First-principles data

amorphous Ga-Zn-O with Ga:Zn = 1:5, O atom (neighbours Ga at 1.79 Å (which has 4 O), Ga at 1.83 Å (4 O), Zn at 2.12 Å (5 O)), undefected host, quenched structure no. 5 | DFT (r2SCAN) (remark: not checked against measurements; a learned potential made the glass) | O 1s binding energy shift in the initial-state approximation, relative to the O mean in the pristine film 0.10 eV
surface obtained from clean α-Al2O3(1-102) by exchanging 0.8 O/nm² for 2 F apiece, surface unit cell of 1.22 nm² | r2SCAN+rVV10 | change in vacuum level on surface modification, aligned to the potential in the slab interior 0.55 eV
unterminated 4H-SiC(11-20) surface, C atom (in C2H3O2; bonded to 3 H and C) of reacted acetic acid (split into C2H3O2 (on C and Si) and H (on C)), at a coverage of 0.93/nm² | HSE06 ΔSCF on r2SCAN+rVV10 geometries (remark: not checked against measurements; other products may be lower) | C 1s core-level shift (CLS) from the line of C with bonds to 3 H and to C in gas-phase AcOH -1.83 eV
amorphous indium gallium oxide (In:Ga = 1:1 in atomic ratio) with interstitial oxygen, site hosting a peroxide anion at net defect charge 0, cation–O distances 1.91 Å (Ga) and 2.38 Å (In) for one atom, 2.12 and 2.13 Å (both In) for the other | DFT (r2SCAN) (remark: a learned potential made the glass; not checked against measurements, and a related check on crystals missed; a single hole may be bound too weakly; one site in one model) | effective electron–electron correlation energy U -0.29 eV
hexagonal ZnO (space group No. 186), WZ phase, relaxed [2-1-10] tensile test, constant P = −2 GPa, σ and ε referenced to the hydrostatic state | DFT (PBEsol) | true stress at 15% tensile strain 15.7 GPa | true stress at 17.5% tensile strain 17.3 GPa | true stress at 20% tensile strain 17.6 GPa | true stress at 20.6% tensile strain 17.5 GPa | true stress at 21.2% tensile strain 15.1 GPa
aqueous Si-O scission with H3PO4 as the etching species (Si(OH)3-OSiH3 cluster for SiO2), cluster-continuum, 1 added explicit waters, etchant at 1 M, addition–elimination via an adduct | LC-ωPBE-D3(BJ)/SMD//B3LYP-D4 (remark: this method missed its lab check) | free energy of the product complex with respect to the isolated reactants at 25 °C 29.4 kJ mol⁻¹
HfZrO4 (space group Pc), Au on Hf's site, net spin 0 μB at charge -3 and 1 μB at charge -4 | hybrid DFT (HSE06) (remark: it has rearranged away from the named sites; one charge is never the lowest (negative U); from an extrapolated curve; such barriers missed their lab check, and real ones can be far lower) | Marcus barrier for electron capture in charge state -3 0.22 eV
bare Al(111), F atom (in F4W; bonded to W) of the adsorbed product of the step WF5* → WF4* + F* (earlier: WF6 dissociates at its bond to F), coverage 0.91 per nm² | r2SCAN+rVV10 (remark: not fully relaxed in its magnetic state; may be in another magnetic state; the product may have lower forms) | F–W bond length 1.87 Å | z coordinate relative to the highest non-hydrogen atom of the slab without adsorbate 3.1 Å
SiO2/4H-SiC structure with polar interfaces, C atom (bonded to 1 H at 1.08 Å and 3 Si at 1.89 to 2.13 Å; 3.1 Å from the defect's centre; 0.5 Å into the amorphous SiO2 from the interface at the Si face (0001) of 4H-SiC) at interstitial H (charge -1; 0.6 Å into the amorphous SiO2 from the interface at the Si face (0001) of 4H-SiC) in a stack | r2SCAN ΔSCF on HSE06 geometries (remark: atoms' shifts narrowly missed their lab check; one small model of the interface; atoms move off their sites) | ΔBE (C 1s, same atom, with defect minus without) -1.79 eV
reaction Hf(N(CH3)2)3(NH3)(Cp)* → Hf(HN(CH3)2)(N(CH3)2)2(NH2)(Cp)* on Hf/N-terminated HfN(100) | rev-vdW-DF2 (remark: a much lower path may exist) | TS N···H distance (bond cleavage) 1.20 Å | N-H bond length in the transition state (forming bond) 1.45 Å | absolute value of the transition-state imaginary frequency, frozen slab 941 cm⁻¹ | total net Bader charge of the adsorbed species in the TS geometry -0.33 e | zero-point energy correction to the forward activation energy -0.14 eV
bare Ta(110), ordered monolayer of the thiol C12H10S (R-SH → RS* + ½ H2, R = biphenyl-4-yl), 3.72 molecules per nm², 2 per cell | rev-vdW-DF2 (remark: a packing with broken molecules is lower, so the layer may not last) | number of adsorbate–surface bonds averaged over the molecules 4 per molecule | mean S_ads–Ta_surf bond length 2.63 Å
zinc-blende InP (space group F-43m), B on P's site, neutral, 2 unpaired electrons, 1e20 defects/cm³ | PBEsol (partly with r2SCAN force constants) + T-matrix and Boltzmann transport (remark: the same calculation in r2SCAN missed its lab check; leaves out scattering by the defect's spin or reorientation; rough, as its electronic state depends on the k-points; sensitive to a small gap between the defect's levels) | 300 K lattice thermal conductivity with phonon MFPs boundary-limited to 20 nm 3.23 W/mK | 300 K lattice thermal conductivity with phonon MFPs boundary-limited to 100 nm 6.59 W/mK | 300 K lattice thermal conductivity with phonon MFPs boundary-limited to 1000 nm 12.6 W/mK
near-interface oxygen vacancy in a-La2O3/a-HfO2, layer: amorphous La2O3, distance from interface 1: 5.7 Å, bonded atoms: 4 La | DFT (r2SCAN) (remark: one site in one model; a metastable level in HSE06; the glass itself may hold the carrier; a lower electronic state wasn't relaxed; the defect moves or rebonds away from this site; not converged with the cell's size; a lower structure may be missing; the same calculation in HSE06 missed its lab check) | (+2/0) charge transition level above the a-La2O3 VBM 3.44 eV
cyclo[C(CH3)(NCH3)N(CH3)SiH2](ads) → cyclo[C(CH3)(NCH3)N(CH3)SiH](ads) + H(ads) on Ni/Si-terminated NiSi(010), axes ordered b < a < c | r2SCAN+rVV10//rev-vdW-DF2 (remark: the same calculation in rev-vdW-DF2 missed its lab check; a bond is so stretched that an adsorbate may be little more than its pieces; no saddle, as the path falls straight to the products; the top lies below the separated reactants or products) | proposed-path barrier height above the adsorbed initial state -0.06 eV
diamond cubic Si, Al_Si-Li_i, charge 0, C3v symmetry, atom: the defect's Al, with 4 Si and 1 Li as neighbours | DFT (r2SCAN) | on-site IFC along the stiffest principal axis (rest of the lattice fixed) 17.0 eV/Å² | self-force constant along the middle principal axis with the rest of the lattice frozen 9.06 eV/Å² | smallest eigenvalue of the on-site force-constant matrix with all other atoms held fixed 8.90 eV/Å²
O interstitial defect near the Al2SiO5–GaN(0001) interface, 1.3 Å into the GaN from interface 2, the N face, (000-1), of GaN against Al2SiO5, bonded to 4 Ga at charge +2, bonded to 3 Ga at charge -2 | hybrid DFT (HSE06) (remark: one site in one model; includes a wider rearrangement of the stack; the defect moves or rebonds away from this site; its depth differs with its charge; this method missed its lab check) | disproportionation energy U_eff for 2 D^q → D^(q+1) + D^(q−1), q = +1 -0.46 eV
one Si atom on a suspended h-BN monolayer with a B-centred tetravacancy (the B and its three nearest neighbours removed) | transition-state theory on RPBE-D3(0) on r2SCAN+rVV10 geometries (remark: not checked against measurements; bonds of the sheet break open; only between two bound sites, not for getting free; leaving the opening costs more; rough, by a factor of ten or more; no tunnelling) | common logarithm of the rate per second of passage over the barrier through the sheet, from where it lands, at 25 °C -13.0 | common logarithm of the rate per second of passage over the barrier through the sheet, from where it lands, at 400 °C 1.3
Ga7AlAs8 (space group F-43m), Sc on Al's site, an ordered alloy, with the pure elements as reservoirs | rev-vdW-DF2 with HSE06 band edges (remark: not checked against measurements) | formation energy for EF in the middle of the band gap -0.05 eV | favoured charge state with the Fermi energy at the middle of the band gap 0.00 e
amorphous In-Zn-O with In:Zn = 5:1, O atom (bonded to 4 In at 2.07 to 2.26 Å), undefected host, quenched structure no. 3 | LAK on r2SCAN geometries (remark: such values missed their lab check; a learned potential made the glass) | ¹⁷O quadrupole coupling C_Q (eQV_zz/h) -1.71 MHz
formation of [Pb(NH3)3(H2O)2]²⁺ from [Pb(NH3)2(H2O)3]²⁺ and NH3 in aqueous solution with release of H2O | ωB97M-V/SMD//B3LYP-D4 with 12 explicit outer waters (remark: this method missed its lab check; the method's mean absolute error on like measurements is 2.5 log units) | log10 of the complex formation constant at 25 °C 0.5 | ΔG° of reaction at 25 °C -3.1 kJ mol⁻¹
monoclinic ZrO2, point defect Te_O, charge -1, spin 1/2, on the O site with 3 Zr at a mean 2.09 Å, about C1 symmetry, nucleus: Zr with 7 O at 2.06 to 2.26 Å, 3.22 Å from the atom with the most spin | DD-PBE0 on HSE06 geometries (remark: not checked against measurements) | ⁹¹Zr quadrupole coupling constant CQ -32.3 MHz
Mg_Ru at the RuAl(110)/α-quartz SiO2(0001) coincidence interface with O-terminated SiO2, solute coverage 1 atom per 1.26 nm², 10:6 coincidence cell, 0° rotation, SiO2 strained 1.1% and -1% | RPBE (remark: not checked against measurements; an idealized interface, with no sites tried inside the SiO2; the partner has distorted; the host has moments that may be an artifact; the interface was relaxed in a higher electronic state) | E_seg at the most stable segregation site, relative to a substitutional site in bulk RuAl (negative if bound) -3.03 eV
amorphous In-Zn-O with In:Zn = 1:1, O atom (bonded to 4 In at 2.09 to 2.29 Å), undefected host, quenched structure no. 5 | LAK on r2SCAN geometries (remark: such values missed their lab check; a learned potential made the glass; the sign means little, as η is near 1) | ¹⁷O quadrupole coupling C_Q (eQV_zz/h) -2.55 MHz
amorphous InGaZnO_x (In/Ga/Zn molar ratio 1/2/1), Zn atom (bonded to 5 O at 1.96 to 2.39 Å), undefected host, quenched structure no. 5 | r2SCAN with semicore states (remark: such values missed their lab check; a learned potential made the glass) | ⁶⁷Zn NQCC (C_Q) -18.7 MHz
clean Cu(111), surface Cu atom (bonded to 9 Cu, and to C and Ni of the adsorbate; 0.1 Å above the adsorbate-free surface's top heavy atom; one of 3 alike) beside intact adsorbed Ni(CO)4, at a coverage of 1.14/nm² | r2SCAN on r2SCAN+rVV10 geometries | atoms-in-molecules (AIM) charge on Cu in the ground state 0.07 e | Bader charge on Cu in the core-hole state, including the charge of the hole 0.54 e
reaction MoH2Cp2* → MoHCp2* + H* on Mo(110) precovered with 11.4 O per nm², 1.75 nm² surface supercell | r2SCAN+rVV10//rev-vdW-DF2 (remark: the same calculation in rev-vdW-DF2 missed its lab check on clean surfaces' barriers; an adsorbate's ring lies on the surface, and has nearly left its metal; the layer has a lower arrangement that the search missed; the barrier may be far too high, as the path may not begin at the reactant's lowest pose; the layer rearranges into a higher form than its reference, and a lower one may exist; only an estimate, as no saddle converged) | Ea from the adsorbed reactant 0.79 eV
a-LaAlO3, reaction La-O + CH3OH → La-OCH3 + H-O of one molecule with one La-O bond, one typical site: 2.33 Å bond, attacked La with 7 O neighbors, leaving O with 1 Al and 2 La neighbors, angles to the bond 98° and 131° | transition-state theory on r2SCAN+rVV10 (remark: not checked against measurements; a learned potential made the glass; other bonds change too; may be several orders of magnitude too high; the search is unsure in glasses with a metal; the attacked bond doesn't fully break; a higher saddle may lie on the way; no tunnelling or back reaction) | common logarithm of the rate constant in s⁻¹ at T = 25 °C, given a molecule neighboring the bond -2.1
hexagonal TaN (space group No. 187), point defect Sc_Ta, chemical-potential range limited by precipitation of the pure elements or by vacancies forming spontaneously, without other compounds as competing phases | RPBE on r2SCAN geometries (remark: not checked against measurements) | dissolution energy of Sc from bulk Sc (Ta-rich) -0.12 eV | dissolution energy of Sc from bulk Sc (N-rich) -2.01 eV
diffusion of the pair of substitutional Ti and a vacancy on Si sites in bulk fluorite NiSi2 | RPBE (remark: not checked against measurements) | activation barrier for migration 1.21 eV
amorphous In-Ga-O with In:Ga = 3:1, Ga atom (neighbours O at 1.83, 1.84, 1.91 and 1.97 Å; nearest metal Ga at 3.17 Å; 2.04 Å from the defect) at an O vacancy (charge +2; the missing O was bonded to 3 In and 1 Ga; nearest metals Ga at 2.0 Å, In at 2.3 Å, In at 2.7 Å, In at 2.8 Å and In at 3.1 Å) | HSE06 ΔSCF on r2SCAN geometries (remark: not checked against measurements; a learned potential made the glass; without the cell's charged background, about 0.2 eV higher per unit of positive charge) | XPS chemical shift ΔEb of the Ga 2p level relative to its mean in the defect-free film 0.58 eV
hexagonal Pd2Si (space group No. 189), Ir diffusing by the vacancy mechanism, replacing palladium, with a palladium-site vacancy as its partner | optB86b-vdW on r2SCAN geometries (remark: not checked against measurements) | impurity–vacancy binding energy (positive if attractive) 0.19 eV
cubic BAs, point defect Bi_B, overall spin moment 0 μB when the defect charge is +2, 1 μB when it is +1 | DD-r2SCAN (remark: such values missed their lab check) | vertical optical emission energy, conduction band to defect, charge +2 before capture 1.22 eV | vertical electron photoionization energy of the defect in charge state +1 1.39 eV | vertical emission energy for radiative capture of a hole by the defect in charge state +1 0.49 eV | vertical photoionization energy for hole emission from charge state +2 0.66 eV